DFT results

[r²SCAN] MoN (P63/mmc), C substituting for N, 1 in 16: ΔE_sub = 0.37 eV
[GGA-PBEsol] hexagonal molybdenum monoarsenide (MoAs) (#194), Sb-for-Mo substitution (site 2 of 2), 1 in 16 (remark: doubtful): ΔE_sub = 3.65 eV
[GGA-PBE] Ga2AlP3 (P3m1), Fe substituting for Ga (site 1 of 2), 1 in 8 (remark: doubtful: it includes the strain energy of another functional's geometry): ΔE_sub = 1.81 eV
[PET-OMat-S (machine-learned potential)] hexagonal ClCu2N2Sc (#187), Sr-for-Sc substitution, 1 in 4: ΔE_sub = 3.34 eV
[r²SCAN] D019 Ir3W, Ta-for-W substitution, 1 in 6: ΔE_sub = -1.57 eV
[LDA] rhombohedral AlGa (#166), Sn-for-Al substitution, 1 in 16 (remark: doubtful: it includes the strain energy of another functional's geometry): ΔE_sub = 0.61 eV
[PBE+D3(BJ)] BiSbSe3 (R3m), Ge substituting for Sb, 1 in 7: ΔE_sub = 0.45 eV
[RPBE] trigonal Ge3Si (#156), Sn-for-Ge substitution (site 5 of 9), 1 in 27 (remark: doubtful: it includes the strain energy of another functional's geometry): ΔE_sub = 0.29 eV
[PET-OMAD-S+D3(BJ) (machine-learned potential)] trigonal S3Se5W4 (#156), N-for-S substitution (site 2 of 3), 1 in 9: ΔE_sub = 1.58 eV
[PET-OMat-S+D3(BJ) (machine-learned potential)] orthorhombic Hf3O8Zr (#38), Ta-for-Hf substitution (site 1 of 2), 1 in 6: ΔE_sub = 3.35 eV
[GGA-PBEsol] monoclinic B6Mg2Y (#10), Hf-for-Y substitution, 1 in 4: ΔE_sub = -1.21 eV
[GGA-PBE] monoclinic La3Sn4 (#11), Ga-for-Sn substitution (next to 7 La and 2 Sn), 1 in 16: ΔE_sub = 0.48 eV
[LDA] BeCo (Pm-3m), As substituting for Be, 1 in 16 (remark: doubtful: it includes the strain energy of another functional's geometry): ΔE_sub = -0.49 eV
[MACE-MPA-0 (machine-learned potential)] Ga2NP (R3m), S substituting for N, 1 in 7: ΔE_sub = -1.19 eV
[LDA] triclinic Hf3N6Ti2Zr (#2), Nb-for-Ti substitution, 1 in 4 (remark: doubtful: it includes the strain energy of another functional's geometry): ΔE_sub = 1.34 eV
[revTPSS] tetragonal HfO6Sr2Ti (#87), P-for-O substitution (4-fold site), 1 in 24 (remark: doubtful: it includes the strain energy of another functional's geometry): ΔE_sub = 7.60 eV
[GGA-PBEsol] hexagonal rhodium monoboride (RhB) (#194), P-for-B substitution, 1 in 16 (remark: doubtful): ΔE_sub = 1.00 eV
[BLYP] tetragonal MgRuSn4 (#140), Ag-for-Mg substitution, 1 in 4 (remark: doubtful: it includes the strain energy of another functional's geometry): ΔE_sub = 0.83 eV
[GGA-PBE] rutile iridium oxide, P-for-O substitution, 1 in 16 (remark: doubtful: it includes the strain energy of another functional's geometry): ΔE_sub = 2.33 eV
[GGA-PBE] monoclinic Ge3N8Si3 (#6), Al-for-Ge substitution (site 3 of 3), 1 in 6: ΔE_sub = -1.20 eV
[PET-OMAD-S+D3(BJ) (machine-learned potential)] trigonal CdHgTe2 (#156), Au-for-Hg substitution, 1 in 9: ΔE_sub = 0.72 eV
[r²SCAN] triclinic HfN2Zr (#2), Sc-for-Zr substitution, 1 in 8: ΔE_sub = -0.84 eV
[WC] triclinic silica (SiO2) (#1), Ga-for-Si substitution (site 1 of 4), 1 in 8 (remark: doubtful: it includes the strain energy of another functional's geometry): ΔE_sub = 5.32 eV
[PET-OMat-S (machine-learned potential)] tetragonal silicon carbide (SiC) (#119), N-for-C substitution, under +1% of biaxial strain in the (001) plane, 1 in 27: ΔE_sub = -1.35 eV
[TPSS] anatase hafnium oxide, Pd-for-Hf substitution, under -0.5% of biaxial strain in the (001) plane, 1 in 10 (remark: doubtful: it includes the strain energy of another functional's geometry): ΔE_sub = 10.99 eV
[PET-MAD-S 1.6+D3(BJ) (machine-learned potential)] Cd2SSe (P3m1), Zn substituting for Cd (next to 1 S and 3 Se), 1 in 16: ΔE_sub = -0.27 eV
[optB88-vdW] trigonal MoS2Se2Ta (#156), P-for-Se substitution (next to 3 Mo), 1 in 8 (remark: doubtful: it includes the strain energy of another functional's geometry): ΔE_sub = 1.21 eV
[PET-OMAD-S (machine-learned potential)] monoclinic HfSi4Ti3 (#6), Sc-for-Hf substitution, 1 in 4: ΔE_sub = 0.06 eV
[GGA-PBEsol] Zn3Al2S6 (R3), Cl substituting for S (site 3 of 4), 1 in 18: ΔE_sub = 1.46 eV
[LDA] hexagonal GaTi2 (#194), Ge-for-Ga substitution, 1 in 12: ΔE_sub = -0.65 eV
[LDA] monoclinic MoSeTe (#6), Cl-for-Se substitution (site 1 of 4), 1 in 8 (remark: doubtful: it includes the strain energy of another functional's geometry): ΔE_sub = -0.72 eV
[PET-OMat-S+D3(BJ) (machine-learned potential)] trigonal Ga4Se3Te (#156), Sn-for-Ga substitution (site 2 of 4), 1 in 16: ΔE_sub = 0.85 eV